According to DFT (LDA), HgZn2S3 (Imm2) has an average volume per atom of 20.3 Å^3/atom. According to DFT (r2SCAN), YPd (Cmcm, no. 63) has an average volume per atom of 22.3 Å^3/atom. At the PET-OMat-S (machine-learned potential) level, Zn$_2$P (Fm$\bar{3}$m, no. 225) shows an average volume per atom of 17.5 Å^3/atom. At the PET-MAD-S 1.6 (machine-learned potential) level, WMoN2 (P3m1) shows an average volume per atom of 11.8 Å^3/atom. According to PET-OMat-S (machine-learned potential), RhPt$_5$ (C2/m, no. 12) has an average volume per atom of 15.4 Å^3/atom. According to HISS, TlInZnSiTe$_4$ (I222, no. 23) (+1.5% uniaxial strain along [100]) has an average volume per atom of 30.9 Å^3/atom. At the DFT (r2SCAN) level, HfAg$_5$ (P$\bar{6}$2m, no. 189) shows an average volume per atom of 17.8 Å^3/atom. At the OFR2 level, V3Ta2MoC6 (P4mm) shows an average volume per atom of 10.0 Å^3/atom. According to DFT (PBEsol), Ag2ZnHfTe4 (I-4) has an average volume per atom of 30.9 Å^3/atom. At the hybrid DFT (HSE06) level, AuCu$_4$Pd (F$\bar{4}$3m, no. 216) shows an average volume per atom of 13.4 Å^3/atom. At the LAK level, ZrTiPt2Si2 (P-4m2) shows an average volume per atom of 18.3 Å^3/atom. According to hybrid DFT (HSE06), Ca$_3$Mg (Pm$\bar{3}$m, no. 221) has an average volume per atom of 37.7 Å^3/atom. At the DFT (PBEsol) level, ordered Mo$_{1.5}$W$_{0.5}$N (Pmm2, no. 25) shows an average volume per atom of 11.8 Å^3/atom. At the DFT (LDA) level, BaSnS$_3$ (R$\bar{3}$c, no. 167) shows an average volume per atom of 24.2 Å^3/atom. According to PET-MAD-S 1.6 (machine-learned potential), Cd$_8$S$_7$O (P3m1, no. 156) has an average volume per atom of 24.0 Å^3/atom. At the HISS level, Sr$_2$Y (R$\bar{3}$m, no. 166) shows an average volume per atom of 47.5 Å^3/atom.